Computed values

Compound & Symmetry & Case & Theory & Remark & Result \\
\hline
intermetallic Nb3Ir (1 0 0) surface & Pm-3n & - & r²SCAN & - & surface energy σ 2.76 J/m² \\
scandium silicide (ScSi2) & Cmmm & (1 5 1) slab & r²SCAN & - & surface energy σ 0.95 J/m² \\
Cu2HgSe2SiTe2 & C2 & - & HSE & - & computed minimum direct band gap 0.84 eV; crystallographic density Dx 6.28 g/cm3; energy above the lowest-energy combination of other phases 22 meV per atom \\
indium gallium nitride (InGa2N3) & Cmc21 & - & Meep, on r2SCAN with the gap of HSE06 & - & wire-grid polarisation extinction ratio for 248 nm light 9.5 dB; 248 nm transmittance as a wire-grid polarizer 71 % \\
copper magnesium vanadium oxide (CuMg2V2O8) & P21/c & - & HSE06, on the structure from r2SCAN+U & - & ε∞ 3.87 \\
Na2FeAlSi4O12 & C2 & - & r2SCAN+U & - & formation enthalpy -2.88 eV atom⁻¹ \\
rock-salt HfC & Fm-3m & - & r²SCAN & - & net transport spin polarization along the majority-spin direction 0.00 %; smallest principal value of the plasma frequency tensor 3.70 eV; intraband plasma frequency maximised over crystal directions 3.70 eV; ρ0λ 27.9 10⁻¹⁶ Ω m²; resistivity times electron mean free path along the axis where the product is smallest 27.9 10⁻¹⁶ Ω m²; product of bulk resistivity and mean free path along the least favourable axis 27.9 10⁻¹⁶ Ω m² \\
HfCuGeAs & P4/nmm & (112) surface & r²SCAN & - & work function φ 4.43 eV \\
Ag2Zn2Mo3O12 & P1 & - & HSE & - & static dielectric constant 11.5 \\
hafnium telluride (Hf2Te3) & R-3 & (2-1-13) slab & r²SCAN & - & surface energy σ 0.58 J/m² \\
calcium tantalum molybdenum oxide (Ca2TaMoO6) & P21/m & - & Boltzmann equation in r2SCAN+U & without scattering by spins & ratio of maximum to minimum directional lattice thermal conductivity at 300 K from the Boltzmann transport equation with r2SCAN+U 1.07; smallest principal value of the lattice thermal conductivity tensor at 300 K from the Boltzmann transport equation with r²SCAN+U 5.21 W m-1 K-1; average lattice thermal conductivity at 300 K (r2SCAN+U) 5.36 W m-1 K-1 \\
intermetallic Y4NiAu3 & Pmm2 & - & Ziman's formula (on r2SCAN's electron-phonon coupling, with PBEsol's spin-orbit correction) & - & r2SCAN phonon-limited temperature coefficient of resistivity α at 300 K with any correction for spin-orbit coupling 0.348 % per K \\
barium lanthanum niobium oxide (BaLaNb2O6) & Cmmm & - & r2SCAN, from the Fermi surface & - & average unscreened plasma frequency 3.70 eV \\
delafossite CoCuO2 & - & - & HSE & - & computed minimum direct band gap 3.25 eV \\
TlLaTe4 & P4/nbm & - & r2SCAN+rVV10 & - & formation enthalpy -0.90 eV atom⁻¹ \\
lead tin oxide (PbSn3O8) & P3221 & - & HSE & - & computed minimum direct band gap 3.03 eV; crystallographic density Dx 5.20 g/cm3; energy above the lowest-energy combination of other phases 342 meV per atom \\
ottemannite Sn2S3 & Pnma & - & HSE & - & electron Fermi-surface complexity factor calculated with the HSE06 hybrid functional 8.8; me* (HSE06, lightest direction) 0.45 m0; HSE06 electron effective mass along the heaviest direction 2.21 m0; HSE06 minimum direct CB1–CB2 splitting near the CBM 0.00 eV; assured electron complexity factor (HSE06) 3.8; assured electron DOS mass mde calculated with the HSE06 hybrid functional 1.62 m0 \\
BiSb3Se6 & P21/m & temperature: 300 & GGA-PBEsol & - & c-axis lattice thermal conductivity at 300 K (BTE, PBEsol) 0.27 W m-1 K-1 \\
intermetallic Ca2Au3In5 (1 0 0) surface & Cmc21 & - & r2SCAN+rVV10 & - & surface energy σ 1.01 J/m² \\
La2Cu2Sn & P4/mbm & - & r²SCAN & - & crystallographic density Dx 7.30 g/cm3; energy above the lowest-energy combination of other phases 69 meV per atom; atomization energy per atom 4.24 eV atom⁻¹; DOS at EF 0.55 per eV per atom \\
barium chromium sulfide (Ba3Cr2S6) & R-3c & - & Boltzmann equation in r2SCAN & - & r2SCAN BTE coherent share of κ_lat at 300 K 11.06 %; ⟨Γ/ω⟩ (phonon BTE, r2SCAN, 300 K) 2.23 % \\
Mo2InN & P63/mmc & - & r²SCAN & - & magnetization M 0.00 μB/atom \\
Bi2SbTe3 & P-3m1 & - & r2SCAN+rVV10 & - & crystallographic density Dx 7.47 g/cm3; energy above the lowest-energy combination of other phases 7 meV per atom; atomization energy per atom 2.78 eV atom⁻¹; DOS at EF 0.02 per eV per atom \\
RhSbSe & P213 & - & PBEsol, with HSE06's band energies & not converged & hole momentum relaxation time 79 fs; μp along the axis of maximum hole mobility, from full matrix elements 400 cm²/(V s); hole mobility weighted by the density-of-states effective mass to the power 3/2 550 cm²/(V s) \\